First-principles data

Q: What does PET-OMat-S (machine-learned potential) give for Ge2Ni2Zr (space group P4/nmm) (remark: without LO-TO splitting)?
A: The highest zone-center phonon is 320 cm⁻¹.

Q: What does PET-OMAD-S (machine-learned potential) give for Pd2InGa (space group P63/mmc) (remark: without LO-TO splitting)?
A: The highest zone-center phonon is 208 cm⁻¹.

Q: What does MACE-MPA-0 (machine-learned potential) give for As6Sc5Ti (space group C2/m) (remark: without LO-TO splitting)?
A: The highest zone-center phonon is 265 cm⁻¹.

Task: estimate the DFT (PBEsol) result for ZrPtSi (space group P-62m) (remark: without LO-TO splitting).
Answer: highest zone-center phonon 368 cm⁻¹

Q: What does PET-OMat-S (machine-learned potential) give for CdCu2GeSeTe3 (space group Cm) (remark: without LO-TO splitting)?
A: The highest zone-center phonon is 224 cm⁻¹.

Task: estimate the DFT (PBEsol) result for Co2P2Ti (space group P-3m1) (remark: without LO-TO splitting).
Answer: highest zone-center phonon 437 cm⁻¹

Task: estimate the DFT (PBEsol) result for RuIrO4 (space group I41md) (remark: without LO-TO splitting).
Answer: highest zone-center phonon 740 cm⁻¹

Task: estimate the SevenNet-0 (machine-learned potential) result for In2Sc3Se6 (space group C2/m) (remark: without LO-TO splitting).
Answer: highest zone-center phonon 221 cm⁻¹

Q: What does DFT (PBEsol) give for Ga4Ir5Nb (space group P4/mmm) (remark: without LO-TO splitting)?
A: The highest zone-center phonon is 260 cm⁻¹.

Q: What does DFT (PBEsol) give for GeMnNi4 (space group C2/m) (remark: without LO-TO splitting)?
A: The highest zone-center phonon is 308 cm⁻¹.

Task: estimate the PET-MAD-S 1.6 (machine-learned potential) result for AsCaFRh (space group P4/nmm) (remark: without LO-TO splitting).
Answer: highest zone-center phonon 307 cm⁻¹

Q: What does DFT (PBEsol) give for Y3Pt2AgIn3 (space group P-62m) (remark: without LO-TO splitting)?
A: The highest zone-center phonon is 175 cm⁻¹.

Task: estimate the DFT (PBEsol) result for Al3Ni2Ru3Ti2 (space group P4mm) (remark: without LO-TO splitting).
Answer: highest zone-center phonon 398 cm⁻¹

Task: estimate the SevenNet-l3i5 (machine-learned potential) result for In2OTi6 (space group Fm-3m) (remark: without LO-TO splitting).
Answer: highest zone-center phonon 331 cm⁻¹

Q: What does MACE-MPA-0 (machine-learned potential) give for Ir3La8 (space group R-3) (remark: without LO-TO splitting)?
A: The highest zone-center phonon is 121 cm⁻¹.

Q: What does PET-OMAD-S+D3(BJ) (machine-learned potential) give for Ge2PtS2Te2 (space group C2/m) (remark: doubtful: it relaxed to a cell whose proportions differ from the given one's by over 8%; without LO-TO splitting)?
A: The highest zone-center phonon is 332 cm⁻¹.

Task: estimate the DFT (PBEsol) result for Br3FrMn (space group P6_3/mmc) (remark: not the ground state; without LO-TO splitting).
Answer: highest zone-center phonon 221 cm⁻¹

Task: estimate the DFT (PBEsol) result for Ca4GeS5 (space group I4) (remark: without LO-TO splitting).
Answer: highest zone-center phonon 259 cm⁻¹

Q: What does PET-MAD-S 1.6 (machine-learned potential) give for Ca4AuSnN2 (space group Amm2) (remark: without LO-TO splitting)?
A: The highest zone-center phonon is 469 cm⁻¹.

Task: estimate the PET-MAD-S 1.6 (machine-learned potential) result for Au2GaLa2 (space group P4/mbm) (remark: without LO-TO splitting).
Answer: highest zone-center phonon 142 cm⁻¹

Task: estimate the DFT (PBEsol) result for N3Zr4 (space group I4/mmm) (remark: without LO-TO splitting).
Answer: highest zone-center phonon 572 cm⁻¹

Task: estimate the SevenNet-l3i5 (machine-learned potential) result for silver metaborate (AgBO2) (space group I-42d) (remark: without LO-TO splitting).
Answer: highest zone-center phonon 956 cm⁻¹

Q: What does PET-MAD-S 1.6 (machine-learned potential) give for YPdBC (space group P4/nmm) (remark: without LO-TO splitting)?
A: The highest zone-center phonon is 1169 cm⁻¹.

Q: What does PET-OMAD-S (machine-learned potential) give for C2N3Nb2Ti3 (space group I4/mmm) (remark: without LO-TO splitting)?
A: The highest zone-center phonon is 678 cm⁻¹.